Calculated properties

## O migration (outward) at ScSi(010) (Sc termination), axes c < a < b, the most weakly bound atom of an adsorbed layer of 10.3 O atoms/nm² (6 per cell), with the others left on the surface, from its most stable site up to 2.15 Å deep to that on the surface
RPBE on rescaled rev-vdW-DF2 geometries results
remark: not checked against measurements; a whole plane shifted sideways, so it may depend on the slab's size; metastable, as a structure with another adatom moved lies lower; the saddle leads to a state with another adatom moved; not the effective barrier, as the route passes a lower minimum that would trap the atom
energy of the saddle point relative to the starting site, without zero-point energy: 0.13 eV

## elementary step SiFCH3* → SiCH3* + F* at the Si/Ti-terminated (0001) surface of Ti5Si3
harmonic transition-state theory on optB88-vdW//rev-vdW-DF2 results
remark: the same calculation in rev-vdW-DF2 missed its lab check on barriers; the program warned about an electronic state; the barrier may be too low, as DFT didn't follow the whole path
log10 k_fwd (s⁻¹) at 200 °C: 11.5
log10 k_fwd (s⁻¹) at 300 °C: 11.7
log10 k_fwd (s⁻¹) at 400 °C: 11.9
log₁₀(k_−1/s⁻¹), reverse step, per site with θ = 1 for each reacting adsorbate, T = 300 °C: 4.0

## Pd(111) surface carrying 5.1 adsorbed oxygen atoms per nm², with no termination before adsorption, 0.79 nm² slab cell
r2SCAN+rVV10 results
remark: a rebuilt layer, which a real surface needn't reach; its electronic state is in doubt; r2SCAN+rVV10's magnetism here may be an artefact
mean net atomic charge (Bader) of added O with 3 Pd neighbours: -0.75 e
mean O-Pd bond distance for added O coordinated to 3 Pd: 1.965 Å

## gas-phase reaction IrCp(CO)(NCMe) → IrCp(CO) + MeCN, NCMe: acetonitrile
a collision-limit estimate on PBE0-D3(BJ) results
remark: not checked against measurements; a ground state's spin is unsure
log10 of the upper-bound first-order rate constant (s⁻¹) in the high-pressure limit at 200 °C: 0.4

## a-Si3N4 with NH2 and NH (reconstructed) + 3.4 HF nm⁻², recoil ejection of SiF(NH2) from the surface, COM kick to SiF(NH2) along the outward normal, 2 Si-N bonds to slab, group's Si at depth 2.02 Å from topmost atom, A_cell = 1.16 nm², T = 0 K
r2SCAN molecular dynamics results
remark: not checked against measurements; a learned potential made the glass
kinetic energy left in the outward centre-of-mass motion of SiF(NH2) once free of the surface, estimated for a recoil of 14.58 eV: 0.42 eV
kinetic energy left in the outward centre-of-mass motion of SiF(NH2) once free of the surface, estimated for a recoil of 15.38 eV: 1.84 eV

## gaseous (SiH2O)3, name: cyclotrisiloxane
binary-encounter-Bethe (BEB) theory on G0W0 levels//ωB97X-D3(BJ) results
remark: not checked against measurements
total EI cross section (100 eV): 14.4 Å²
total EI cross section (200 eV): 11.7 Å²
total EI cross section (500 eV): 6.93 Å²
total EI cross section (1000 eV): 4.22 Å²

## gaseous Rh(CH3O)F5
ωB97M-V//ωB97X-D3(BJ) results
remark: spin-contaminated; a ground state's spin is unsure
ground-state spin degeneracy 2S+1: 2

## SiH3 adsorbed on Ir(111) precovered with hexafluoroacetylacetonate at 1.9 per nm², 1.61 nm² cell, hfac: hexafluoroacetylacetonate
rev-vdW-DF2 results
remark: this method missed its lab check on clean surfaces; a bond is so stretched that an adsorbate may be little more than its pieces; an adsorbed state may be short-lived
formation energy with SiH4(g) and H2(g) as reference states: -1.59 eV

## HfZrO4 (space group Pc), Al on Zr's site next to Y on Zr's site, polar orthorhombic phase, Hf and Zr in alternate (001) planes, charge 0, atom: Y with 7 O at 2.19 to 2.37 Å, part of the defect
r²SCAN results
Y Bader charge q (ground state): 2.24 e

## zinc-blende SiGe, Ga-vacancy pair (Ga_Si–V_Ge), ordered-alloy cell, N↑ − N↓ equivalent to 0 μB with defect charge +1 and 1 μB with defect charge 0
HSE results
remark: the same atoms are lower as another defect; such energies were too low in their lab check
vertical PL energy, conduction band electron captured by the defect at q = +1: 0.89 eV
vertical photoionization energy for hole emission from charge state +1: 0.20 eV

## substitutional Ca on the Mo site in freestanding 2H-MoS2 monolayer
r2SCAN+rVV10 results
remark: a lower bound, as the guest's own compounds aren't counted; not checked against measurements
E_f (q = 0, Mo-rich, μ_Ca = μ(fcc Ca)): 2.97 eV
E_f (q = 0, S-rich, μ_Ca = μ(fcc Ca)): 0.19 eV

## monoclinic HfO2 (space group P21/c), Mg on Hf's site next to Sc on Hf's site, charge 0, spin 1/2, about C1 symmetry, nucleus: O with 3 Hf at 2.05 to 2.12 Å, 3.26 Å from the atom with the most spin
HSE results
¹⁷O Fermi contact term: -10.1 MHz
anisotropic part b of the ¹⁷O hyperfine interaction (A∥ = a_iso + 2b): -9.15 MHz
nuclear quadrupole coupling constant of ¹⁷O: -0.98 MHz
EFG asymmetry parameter η: 0.52
Voronoi spin population of the atom: 0.051 electrons
l = 0 projected spin population in the atom's PAW sphere: 0.002 electrons

## a single Ru adatom at a B step (with a triangular microfacet) of Ag(111)
transition-state theory on r2SCAN+rVV10 results
remark: this method missed its lab check on barriers; the adatom is metastable, as it's lower once it enters or rearranges the surface; only a scale, as the barrier is under 3 kT
terrace hopping rate per path at 25 °C: 7e+11 s⁻¹
terrace hopping rate per path at 100 °C: 8.4e+11 s⁻¹
terrace hopping rate per path at 250 °C: 1e+12 s⁻¹
terrace hopping rate per path at 400 °C: 1.1e+12 s⁻¹

## single Mg atom adsorbed at an A-type, square-microfaceted step of Hf(0001)
transition-state theory on r2SCAN+rVV10 with PBEsol's prefactor results
remark: this method missed its lab check on barriers; the program warned about an electronic state; the slab's magnetism may be an artefact; only a scale, as the barrier is under 3 kT
terrace hopping rate per path at 400 °C: 1.7e+11 s⁻¹

## the reaction AlH(CH3)2* → AlH(CH3)* + CH3* on Al/Rh-terminated RhAl(110) precovered with 15.8 Al per nm², 1.01 nm² cell
harmonic transition-state theory on r2SCAN+rVV10//rev-vdW-DF2 results
remark: the same calculation in rev-vdW-DF2 missed its lab check on clean surfaces' barriers; the surface itself rearranges
log10 k_fwd (s⁻¹) at 200 °C: 10.7
log10 k_fwd (s⁻¹) at 300 °C: 11.0
log10 k_fwd (s⁻¹) at 400 °C: 11.2
log10 of the probability of reaction per surface impingement from the gas at 300 °C: 0.0

## the reaction HCOOH* → HCOO* + H* on Ru(10-15) precovered with 0.6 cymene per nm², 1.69 nm² cell, cymene: p-cymene
rev-vdW-DF2 results
remark: this method missed its lab check on clean surfaces' barriers; an adsorbed state may be short-lived; the search may have missed a lower arrangement of the layer
Ea from the adsorbed reactant: 0.53 eV

## amorphous In-Ga mixed oxide with a molar In-to-Ga ratio of 1:5, O atom (bonded to 3 Ga at 1.84 to 2.02 Å), defect-free, melt-quenched sample 7
HSE06 on r2SCAN geometries results
remark: such values missed their lab check; a learned potential made the glass
¹⁷O quadrupolar coupling constant C_Q: 4.86 MHz

## cubic molybdenum (Mo) (space group Im-3m, No. 229), Ti_Mo–P_Mo defect pair, 108-site supercell, pair separation 4.46 Å, lattice-site separation 4.46 Å, 2 common host neighbors
PBEsol on rescaled r2SCAN geometries results
remark: the same calculation in r2SCAN missed its lab check on indium's pairs in Cu and Ag
pair binding energy (positive when binding is favorable): -0.019 eV

## ZrB2 (space group P6/mmm), F migration by the interstitial mechanism, in the fastest direction, within the (001) plane, under 1 bar each of HF and H2, as if the solution stayed dilute and no compound formed
r2SCAN+rVV10 + harmonic transition-state theory on rescaled r2SCAN geometries and vibrations results
remark: not checked against measurements
base-10 logarithm of the permeability in atoms per meter per second at 100 °C: -72.7
base-10 logarithm of the permeability in atoms per meter per second at 400 °C: -32.6
base-10 logarithm of the permeability in atoms per meter per second at 800 °C: -13.9

## orthorhombic zirconium disilicide (ZrSi2) (space group Cmcm, No. 63), rearranged defect that replaces one Zr with B
r²SCAN results
defect relaxation volume (216-site supercell): -9.2 Å3
shortest defect–Si distance: 2.07 Å
Q_Bader(B), defect atom: -1.83 e

## tetragonal strontium titanate (space group I4/mcm, No. 140), Al-H pair (Al_Ti–H_i), charge +1, spin 1/2, about C1 symmetry, nucleus: O with 2 Ti at 1.94 to 1.99 Å and 3 Sr at 2.63 to 2.85 Å, 5.25 Å from the atom with the most spin
r2SCAN on HSE06 geometries results
remark: some of the distortion may be the host's own
nuclear quadrupole coupling constant of ¹⁷O: -1.10 MHz
Voronoi spin population of the atom: 0.031 electrons

## reaction Al(C2H5)(Cp)* → Al(Cp)* + C2H5* on Al/Ru-terminated RuAl(110)
harmonic transition-state theory on RPBE//rev-vdW-DF2 results
remark: an adsorbate's ring lies on the surface, and has nearly left its metal
log10 k_fwd (s⁻¹) at 200 °C: 4.1
log10 k_fwd (s⁻¹) at 300 °C: 5.4
log10 k_fwd (s⁻¹) at 400 °C: 6.4
log₁₀(k_−1/s⁻¹), reverse step, per site with θ = 1 for each reacting adsorbate, T = 300 °C: 10.9

## amorphous 5:1:6 indium-gallium-zinc oxide, In atom (bonded to 5 O; 3.93 Å from the defect) at interstitial H (charge -1; as H on metal; nearest metals Zn at 1.7 Å, In at 1.9 Å, Zn at 2.2 Å, Zn at 3.3 Å and Zn at 3.3 Å)
LAK on r2SCAN geometries results
remark: such values missed their lab check, which had only other elements; a learned potential made the glass; usually not the lowest form at this charge
¹¹⁵In C_Q: 198 MHz

## O vacancy occupied by a single H atom in amorphous In-Si-Zn-O (In:Si:Zn = 3:1:2)
DD-PBE0 results
remark: a learned potential made the glass; not checked against measurements
standard deviation over sites of the reaction energy per H for filling the vacancy from H2 gas, charge state 0 empty and +1 filled, Fermi level at the CBM: 0.60 eV
standard deviation over sites of the reaction energy per H for filling the vacancy from H2 gas, charge state +2 empty and +1 filled, Fermi level at the CBM: 0.37 eV

## amorphous 2:1:1 indium-gallium-zinc oxide, O atom (bonded to 2 In, 1 Ga and 1 Zn; 3.92 Å from the defect) at interstitial H (charge -1; as a hydroxyl; nearest metals Ga at 2.4 Å, In at 2.5 Å, Ga at 2.7 Å, Zn at 2.7 Å and In at 2.7 Å)
LAK on r2SCAN geometries results
remark: such values missed their lab check; a learned potential made the glass; metals trap two of the electrons, and in HSE06 such forms are almost never as stable as charge +1; includes a lasting rearrangement of the glass
¹⁷O quadrupolar coupling constant C_Q: -1.87 MHz

## amorphous 2:1:2 indium-gallium-zinc oxide, O atom (bonded to 1 Ga and 3 Zn; 3.65 Å from the defect) at interstitial H (charge -1; as H on metal; nearest metals Zn at 1.6 Å, Ga at 1.8 Å, In at 2.8 Å, In at 3.1 Å and In at 3.3 Å)
r²SCAN results
remark: not checked against measurements; a learned potential made the glass; usually not the lowest form at this charge; without the cell's charged background, about 0.2 eV higher per unit of positive charge; with the core hole its sign may differ
initial-state O 1s core-level shift (CLS) from the mean O binding energy in the defect-free film: -0.21 eV
initial-state oxygen 1s core-electron binding energy minus that of the same atom without the defect: -0.69 eV

## an O vacancy holding one H in amorphous In-Ga oxide (In:Ga = 2:1)
r²SCAN results
remark: a learned potential made the glass; not checked against measurements; in r2SCAN it would probably ionise first at some sites
std. dev. over sites of the lowest single-hop barrier, H from metal to hydroxyl, charge +1: 0.38 eV

## chlorotrimethylsilane molecule adsorbed on the clean (100) face of ZrN, coverage 0.73 per nm², reacted: split into SiC3H9 (on Zr) and Cl (on Zr), 1 Si-Cl bond opened
vdW-DF2 results
remark: the same calculation in r2SCAN+rVV10 missed its lab check; other products may be lower
ΔE_ads, reactive, from the gas phase (exothermic < 0): -1.95 eV

## reaction H3PO4 + Zr(OH)(OSiH3)3 → Zr(OH)(OSiH3)2(OP(O)(OH)2) + SiH3(OH) in aqueous solution, non-ionized species at 1 mol·L⁻¹ in pure water, solvent not modeled explicitly
ωB97M-V/C-PCM//B3LYP-D4 results
remark: checked against only a few measurements
ΔG at 25 °C: 11.6 kJ mol⁻¹

## the gas-phase oxidative addition IrCl3 + CH3CH2I → Ir(C2H5)Cl3I
CCSD(T)//ωB97X-D3(BJ) results
remark: the same calculation in ωB97M-V missed its lab check on activation energies; part of the path wasn't followed, so the barrier may be higher; strong spin-orbit coupling is left out; backside and radical paths weren't searched; its basis overbinds saddles with such heavy atoms, so the barrier is probably too low
enthalpy barrier at 298 K with respect to the free reactants on the singlet potential energy surface: -40.4 kJ mol⁻¹

## Y on Ir's site in amorphous Ir45Ta55, mean over sites
r²SCAN results
remark: not checked against measurements; a learned potential made the glass; only 2 sites gave a value
substitution energy relative to bulk Y and bulk Ir: 2.51 eV

## ZrO2/SiO2/Si(001), Si atom (bonded to 3 O at 1.62 to 1.66 Å and 1 Si at 2.51 Å; 1.2 Å from the defect's centre; 2.5 Å into the amorphous SiO2 from the Si/SiO2 interface at the channel's upper face) at an O vacancy (charge 0; 2.2 Å into the amorphous SiO2 from the Si/SiO2 interface at the channel's upper face) in a stack
HSE results
remark: one small model of the interface
IAO partial charge on Si in the ground state: 1.39 e